We ran PW6B95-D3(BJ)//ωB97X-D3(BJ) on an intermediate of the gas-phase insertion RuCl2(CO)3 + SiF2 → Ru(SiClF2)Cl(CO)3 (singlet, with both the old and the new bonds) (remark: not checked against measurements) and found that its enthalpy at 298 K relative to the separated reactants is -222.4 kJ/mol.

We ran PW6B95-D3(BJ)//ωB97X-D3(BJ) on the reactant complex of the gas-phase abstraction Ti(CH3CH(CH3)O)4 + OH → Ti(CH3CH(CH3)O)3(CH3C(CH3)O) + H2O (doublet) (remark: not checked against measurements) and found that its enthalpy at 298 K relative to the separated reactants is -26.2 kJ/mol.

When the reactant complex of the gas-phase ligand exchange TaH3Cp2 + AlCl3 → TaH3CpCl + AlCpCl2 (singlet) is calculated with PBE0-D3(BJ)//ωB97X-D3(BJ) (remark: not checked against measurements), the enthalpy at 298 K relative to the separated reactants is -135.9 kJ/mol.

When the product complex of the gas-phase abstraction Al(CH3CH(CH3)O)(CH3)2 + O → Al(CH3CH(CH3)O)(CH2)(CH3) + OH (triplet) is calculated with r2SCAN-D4//ωB97X-D3(BJ) (remark: not checked against measurements), the enthalpy at 298 K relative to the separated reactants is -261.6 kJ/mol.

We ran r2SCAN-D4//ωB97X-D3(BJ) on the reactant complex of the gas-phase reaction MoH2Cp2 + Si(OH)(CH3)(OSiH3)2 → MoH(OSi(CH3)(OSiH3)2)Cp2 + H2 (singlet; second reactant: a molecular model of a silanol beside a methyl; surface modeled: a low-k organosilicate) (remark: not checked against measurements) and found that its enthalpy at 298 K relative to the separated reactants is -45.4 kJ/mol.

We ran PBE0-D3(BJ)//ωB97X-D3(BJ) on the reactant complex of the gas-phase abstraction NiCl2 + GeH3 → NiCl + GeH3Cl (doublet) (remark: not checked against measurements) and found that its enthalpy at 298 K relative to the separated reactants is -152.3 kJ/mol.

When the reactant complex of the gas-phase protolysis Ti(N(CH3)2)3Cp + HCOOH → Ti(N(CH3)2)3(HCOO) + CpH (singlet) is calculated with ωB97M-V//ωB97X-D3(BJ) (remark: not checked against measurements), the enthalpy at 298 K relative to the separated reactants is -48.5 kJ/mol.

When the reactant complex of the gas-phase protolysis Pt(MeCp)(CH3)Cl2 + HCl → Pt(MeCp)Cl3 + CH4 (singlet) is calculated with PBE0-D3(BJ)//ωB97X-D3(BJ) (remark: not checked against measurements), the enthalpy at 298 K relative to the separated reactants is -37.9 kJ/mol.

When the reactant complex of the gas-phase protolysis Pt(acac)2 + HN(CH3)2 → Pt(N(CH3)2)(acac) + Hacac (singlet; Hacac: acetylacetone (enol), acac: acetylacetonate) is calculated with r2SCAN-D4//ωB97X-D3(BJ) (remark: not checked against measurements), the enthalpy at 298 K relative to the separated reactants is -28.8 kJ/mol.

When an intermediate of the gas-phase ligand exchange Ru(Me-amd)2(CO)2 + BCl3 → Ru(Me-amd)Cl(CO)2 + BCl2N(C(CH3)(NCH3))(CH3) (singlet, with both the old and the new bonds; Me-amd: N,N'-dimethylacetamidinate) is calculated with r2SCAN-D4//ωB97X-D3(BJ) (remark: not checked against measurements), the enthalpy at 298 K relative to the separated reactants is -114.5 kJ/mol.

When the reactant complex of the gas-phase ligand exchange MoH2(EtCp)2 + AlCl3 → MoH(EtCp)2Cl + AlHCl2 (singlet) is calculated with r2SCAN-D4//ωB97X-D3(BJ) (remark: not checked against measurements), the enthalpy at 298 K relative to the separated reactants is -139.7 kJ/mol.

When the initial complex of Mo(CH3)3F3 with Al(CH3)3 on the gas-phase ligand-exchange pathway to Mo(CH3)4F2 + Al(CH3)2F (singlet) is calculated with ωB97M-V//ωB97X-D3(BJ) (remark: not checked against measurements), the enthalpy at 298 K relative to the separated reactants is -68.7 kJ/mol.

We ran PW6B95-D3(BJ)//ωB97X-D3(BJ) on the product complex of the gas-phase ligand exchange RuHCl(CO)3 + AlH3 → RuH2(CO)3 + AlH2Cl (singlet) (remark: not checked against measurements) and found that its enthalpy at 298 K relative to the separated reactants is -276.5 kJ/mol.

We ran r2SCAN-D4//ωB97X-D3(BJ) on the reactant complex of the gas-phase reaction Mo(cyclo[CH2CHCHCHCHCHCH])(CO)2 + Si(OH)(CH3)(OSiH3)2 → MoH(cyclo[CH2CHCHCHCHCHCH])(OSi(CH3)(OSiH3)2)(CO)2 (singlet; second reactant: a molecular model of a silanol beside a methyl; surface modeled: a low-k organosilicate) (remark: not checked against measurements) and found that its enthalpy at 298 K relative to the separated reactants is -131.1 kJ/mol.

We ran ωB97M-V//ωB97X-D3(BJ) on the reactant complex of the gas-phase protolysis CoCl2 + HN(CH3)2 → Co(N(CH3)2)Cl + HCl (quartet) (remark: not checked against measurements) and found that its enthalpy at 298 K relative to the separated reactants is -132.3 kJ/mol.

When the reactant complex of the gas-phase ligand exchange MoO2(acac)2 + Al(CH3)3 → MoO2(acac)(CH3) + Al(acac)(CH3)2 (singlet; acac: acetylacetonate) is calculated with PW6B95-D3(BJ)//ωB97X-D3(BJ) (ωB97X-V for some structures) (remark: not checked against measurements), the enthalpy at 298 K relative to the separated reactants is -104.9 kJ/mol.

We ran PW6B95-D3(BJ)//ωB97X-D3(BJ) on the product complex of the gas-phase protolysis InFI2 + HI → InI3 + HF (singlet) (remark: not checked against measurements) and found that its enthalpy at 298 K relative to the separated reactants is -109.6 kJ/mol.

When the post-reactive complex for SnCl2 + Ga(CH3)3 → Sn(CH3)Cl + Ga(CH3)2Cl (ligand exchange, gas phase) (singlet) is calculated with PW6B95-D3(BJ)//ωB97X-D3(BJ) (remark: not checked against measurements), the enthalpy at 298 K relative to the separated reactants is -102.8 kJ/mol.

When the post-reactive complex in the gas-phase abstraction reaction of Al(CH3)2Cl with NH2 to give Al(CH2)(CH3)Cl and NH3 (doublet) is calculated with PW6B95-D3(BJ)//ωB97X-D3(BJ) (remark: not checked against measurements), the enthalpy at 298 K relative to the separated reactants is -140.1 kJ/mol.

We ran ωB97M-V//ωB97X-D3(BJ) on the product complex of the gas-phase ligand exchange Ti(N(CH3)2)2Cl2 + SiH2Cl2 → Ti(N(CH3)2)Cl3 + SiH2ClN(CH3)2 (singlet) (remark: not checked against measurements) and found that its enthalpy at 298 K relative to the separated reactants is -60.1 kJ/mol.

We ran PW6B95-D3(BJ)//ωB97X-D3(BJ) on the reactant complex of the gas-phase protolysis Ti(CH3CH(CH3)O)4 + CH3OH → Ti(CH3CH(CH3)O)3(CH3O) + CH3CH(CH3)OH (singlet) (remark: not checked against measurements) and found that its enthalpy at 298 K relative to the separated reactants is -30.9 kJ/mol.

When the encounter complex in the gas-phase protolytic reaction of Sn(NH2)Cl with NH3 yielding Sn(NH2)2 and HCl (singlet) is calculated with PBE0-D3(BJ)//ωB97X-D3(BJ) (remark: not checked against measurements), the enthalpy at 298 K relative to the separated reactants is -63.4 kJ/mol.

When the post-reactive complex for RhH2Cl + SiH4 → RhH3 + SiH3Cl (ligand exchange, gas phase) (singlet) is calculated with ωB97M-V//ωB97X-D3(BJ) (remark: not checked against measurements), the enthalpy at 298 K relative to the separated reactants is -147.3 kJ/mol.

We ran r2SCAN-D4//ωB97X-D3(BJ) on the reactant complex of the gas-phase abstraction Ru(CH3)Cp(CO)2 + NH2 → Ru(CH2)Cp(CO)2 + NH3 (doublet) (remark: not checked against measurements) and found that its enthalpy at 298 K relative to the separated reactants is -10.2 kJ/mol.

We ran PW6B95-D3(BJ)//ωB97X-D3(BJ) on the product complex of the gas-phase abstraction SiH(N(CH3)2)3 + O → SiH(N(CH2)(CH3))(N(CH3)2)2 + OH (triplet) (remark: not checked against measurements) and found that its enthalpy at 298 K relative to the separated reactants is -80.6 kJ/mol.

When the pre-abstraction complex for Nb(CH3O)5 + Cl → Nb(CH3O)4(HCHO) + HCl (gas phase) (doublet) is calculated with r2SCAN-D4//ωB97X-D3(BJ) (remark: not checked against measurements), the enthalpy at 298 K relative to the separated reactants is -113.5 kJ/mol.

We ran ωB97M-V//ωB97X-D3(BJ) on the post-reactive complex for Al(C2H5)(CH3)2 + Zn(C2H5)2 → Al(C2H5)2(CH3) + Zn(C2H5)(CH3) (ligand exchange, gas phase) (singlet) (remark: not checked against measurements) and found that its enthalpy at 298 K relative to the separated reactants is -49.8 kJ/mol.

When the post-reactive complex for TiF4 + Ga(CH3)3 → Ti(CH3)F3 + Ga(CH3)2F (ligand exchange, gas phase) (singlet) is calculated with ωB97M-V//ωB97X-D3(BJ) (remark: not checked against measurements), the enthalpy at 298 K relative to the separated reactants is -56.0 kJ/mol.

We ran PBE0-D3(BJ)//ωB97X-D3(BJ) on the reactant complex of the gas-phase oxidative addition Rh(C2H4)(acac) + HBr → RhH(C2H4)(acac)Br (singlet; acac: acetylacetonate) (remark: not checked against measurements) and found that its enthalpy at 298 K relative to the separated reactants is -75.0 kJ/mol.

We ran PBE0-D3(BJ)//ωB97X-D3(BJ) on the reactant complex of the gas-phase protolysis Ti(N(CH3)2)2Cl2 + HCOOH → Ti(N(CH3)2)2(HCOO)Cl + HCl (singlet) (remark: not checked against measurements) and found that its enthalpy at 298 K relative to the separated reactants is -39.2 kJ/mol.

When the product complex of the gas-phase ligand exchange Pt(acac)2 + SiH2Cl2 → PtH(acac) + SiHCl2OC(CH3)(CHC(CH3)(O)) (singlet; acac: acetylacetonate) is calculated with PBE0-D3(BJ)//ωB97X-D3(BJ) (remark: not checked against measurements), the enthalpy at 298 K relative to the separated reactants is -76.7 kJ/mol.

We ran ωB97M-V//ωB97X-D3(BJ) on the reactant complex of the gas-phase abstraction MoH2(EtCp)2 + CH3 → MoH(EtCp)2 + CH4 (doublet) (remark: not checked against measurements) and found that its enthalpy at 298 K relative to the separated reactants is -1.5 kJ/mol.